r²SCAN+rVV10 run on free-standing (101) slab of polar orthorhombic (Pca21) Hf0.5Zr0.5O2 with 8 cation layers, polar axis: c, ordering: alternate Hf and Zr planes, cell area: 37 Å², adsorbed per face: 3 H2O/cell, positive-to-negative face transfer: 1 H⁺/cell (remark: not checked against measurements) finished: ⟨q_Bader⟩ for H2O coordinated by 1 cation on the negative polar face = 0.00 e